- monoclinic HfO2 in P21/c, monoclinic, substitutional magnesium on the hafnium site neighboring substitutional yttrium on the hafnium site (Mg(Hf)–Y(Hf)): HSE06 (remark: the host may rearrange around Mg_Hf–Y_Hf(+2); the host may rearrange around Mg_Hf(+2); the host may rearrange around Y_Hf(+1)) binding energy Eb for Fermi level at the host's own trapped hole's level (positive = bound) 0.73 eV
- 4H-SiC, substitutional sulfur on the carbon site neighboring interstitial oxygen (S(C)–O(i)): r²SCAN (remark: S_C–O_i(+2) is lower with its parts further apart) binding energy Eb for (S(C)-O(i))^•• from S(C)^•• + O(i)^× (positive = bound) -0.09 eV